At the r²SCAN-L level, monoclinic ordered BeHg$_{0.5}$Zn$_{0.5}$Se$_{2}$ (Cm) (remark: doubtful: it includes the strain energy of another functional's geometry) shows an enthalpy of formation of -0.59 eV per atom.

According to hybrid DFT (HSE06), monoclinic W$_{8}$Ge$_{2}$GaSi$_{13}$ (Cm) (intermediate defect pair) (remark: doubtful: it includes the strain energy of another functional's geometry) has a defect pairing energy (negative when pairing is favourable) of 0.298 eV.

According to r²SCAN+SOC, SrPt2In3 (Cmcm) (remark: doubtful: it includes the strain energy of another functional's geometry) has an enthalpy of formation of -0.64 eV per atom.

At the DFT (PBEsol) level, the (010) surface of Ca2Mn2P2N (C2/m) (3.7 Å film) shows a mean density of states in a window of roughly ±0.2 eV centred on E$_{F}$ of 0.475 states/eV per atom.

According to AM05, tetragonal Fe$_{3}$Co$_{5}$ (I4/mmm) has a theoretical bandgap of 0.00 eV.

At the BEEF-vdW level, tin incorporated on the gallium sublattice (13-fold site) in rhombohedral YRuCo$_{2}$Ga$_{4}$ (R$\bar{3}$m) (site fraction 1/16) shows a mean density of states in a window of roughly ±0.4 eV centred on E$_{F}$ of 0.568 states/eV per atom.

According to MS0, the (110) surface of K2MnH6 (Fm-3m) (11.4 Å film) (remark: doubtful: it includes the strain energy of another functional's geometry) has a surface energy per unit area of 0.22 J/m^2.

According to PET-OMAD-S (machine-learned potential), orthorhombic CaN$_{6}$ (Fddd) has a mean atomic volume of 13.0 Å³/atom.

According to DFT (PBEsol), a neutral Ag-on-Al antisite in Ag6GaAl (P4/mmm) (32-atom cell, from the pure elements) has a defect formation energy of 0.26 eV.

At the HSE12s+SOC level, a (10$\bar{1}$0) surface slab of Y$_{3}$PtIn$_{3}$Sn$_{2}$ (~13 Å thick, indexed on the ordered crystal's axes, outermost Sn replaced by Pb) shows a mean density of states in a window of roughly ±0.2 eV centred on E$_{F}$ of 0.271 states/eV per atom.

According to HISS+SOC, a (100) surface slab of InBiS$_{2}$ (~12 Å thick, indexed on the ordered crystal's axes, outermost S replaced by Se) has a theoretical bandgap of 0.00 eV.

At the EAM (force field) level, hexagonal Ag$_{3}$Al (11$\bar{2}$0) (P$\bar{6}$m2) (7.2 Å thick film) shows a surface energy per unit area of 1.09 J/m^2.

According to r²SCAN+rVV10, the (110) surface of SrScCuTe3 (Cmcm) (12.1 Å film) has an ionization potential of 4.63 eV.

According to hybrid DFT (HSE06), a neutral scandium monovacancy in rhombohedral Sc$_{3}$Hf$_{5}$N$_{8}$ (R$\bar{3}$m) (32-atom cell, μ$_{i}$ = μ$_{i}$(pure element)) (remark: doubtful: it includes the strain energy of another functional's geometry) has a defect formation energy of 3.31 eV.

According to DFT (r2SCAN), bismuth incorporated on the silicon sublattice (next to 1 Ge, 4 Si and 5 W) in orthorhombic W$_{3}$GeSi$_{5}$ (Fmm2) (site fraction 1/15) has an a-axis lattice constant of 4.625 Å, a lattice parameter b of 13.88 Å, a unit-cell edge length c of 7.972 Å, an average of the 10 shortest interatomic distances from the doping site of 2.754 Å and a change in average atomic volume of 3.901 %.

At the r²SCAN+rVV10 level, a neutral germanium monovacancy (3-fold site) in triclinic Ge$_{2}$SbS$_{3}$ (P$\bar{1}$) (36-atom host supercell) shows a mean radial displacement of the defect's first coordination shell (positive outward) of 0.047 Å and a maximum atomic displacement in the host lattice of 0.345 Å.

At the DFT (PBEsol) level, tetragonal AgBi$_{3}$Te$_{4}$ (I4/mmm) shows a mean density of states in a window of roughly ±0.4 eV centred on E$_{F}$ of 0.500 states/eV per atom and a maximum zone-centre vibrational frequency of the computational cell of 120.8 1/cm.

According to DFT (PBEsol), rhombohedral Au$_{5}$Sn (10$\bar{1}$0) (R32) (4.4 Å thick film) has a vacuum work function of 4.89 eV.

At the hybrid DFT (HSE06) level, a neutral nitrogen monovacancy (next to 5 Hf and 1 Ti) in rhombohedral Hf$_{6}$TiN$_{7}$ (R$\bar{3}$) (28-atom host supercell) shows a mean density of states in a window of roughly ±0.4 eV centred on E$_{F}$ of 0.297 states/eV per atom.

According to MACE-MPA-0 (machine-learned potential), tetragonal HfCoSi (100) (I4/mmm) (7.4 Å thick film) has a surface energy per unit area of 2.32 J/m^2.

According to hybrid DFT (HSE06), a neutral beryllium self-interstitial in trigonal SrBeSbH (P3m1) (72-atom host supercell) (remark: doubtful: the k-mesh, or the interpolation on it, may be too coarse) has a theoretical largest eigenvalue gap in the neighborhood of the Fermi level of 1.485 eV, a total magnetization of the cell of 2 μ_B and a largest local spin magnetic moment μ$_{spin}$ of 0.144 μ_B.

At the hybrid DFT (HSE06) level, trigonal TaAlN$_{2}$ (P3m1) shows a mean density of states in a window of roughly ±0.2 eV centred on E$_{F}$ of 0.390 states/eV per atom and a ⟨v$_{F}$⟩ of 3.505 10⁵ m/s.

At the r²SCAN+rVV10 level, 6R-TaS$_{2}$ shows a mean density of states in a window of roughly ±0.4 eV centred on E$_{F}$ of 0.508 states/eV per atom.

At the DFT (PBEsol) level, tetragonal Ga$_{4}$NAs$_{2}$Sb (100) (I$\bar{4}$2m) (11.0 Å thick film) shows a theoretical bandgap of 0.00 eV.

According to optB88-vdW, neutral antisite titanium on the vanadium sublattice in rhombohedral Ti$_{2}$V$_{3}$Fe (R$\bar{3}$m) (24-atom host supercell) has a mean density of states in a window of roughly ±0.4 eV centred on E$_{F}$ of 1.150 states/eV per atom.

According to hybrid DFT (HSE06), tetragonal AgIn$_{4}$ (110) (I4/m) (19.5 Å thick film) (remark: doubtful: the cells may differ in a second way, such as a distortion that only some of them made, so their differences needn't come from the stated change) has a vacuum work function of 3.93 eV.

According to r²SCAN+D3(BJ), SbSe2 (P-1) has an a-axis lattice constant of 4.027 Å, a lattice parameter b of 5.978 Å, a unit-cell edge length c of 7.933 Å, a volumetric mass density of 5.481 g/cm^3, an average nearest-neighbor distance ⟨d$_{NN}$⟩ of 2.514 Å and a mean Sb–neighbor distance (5 nearest neighbors) of 2.820 Å.

According to DFT (PBEsol), triclinic Zn$_{6}$SiGe$_{2}$O$_{12}$ (P1) has an incompressibility of 121 GPa.

According to hybrid DFT (HSE06), neutral hydrogen at an interstitial site in monoclinic In$_{5}$GaN$_{6}$ (P2) (24-atom host supercell) has a theoretical largest eigenvalue gap in the neighborhood of the Fermi level of 0.563 eV and a theoretical E$_{gap}$ (HOMO-LUMO) of 0.000 eV.

At the DFT (r2SCAN) level, the RbLi2InCl6(11-20) surface (R-3) (slab thickness = 6.4 Å) shows a CBM depth below vacuum of 3.60 eV.

At the DFT-LDA level, trigonal Mg$_{2}$Pd$_{3}$Sb (P$\bar{3}$m1) shows a mean density of states in a window of roughly ±0.4 eV centred on E$_{F}$ of 0.338 states/eV per atom.

According to HISS, RuIr8 (I4/mmm) has a mean density of states in a window of roughly ±0.2 eV centred on E$_{F}$ of 0.576 states/eV per atom.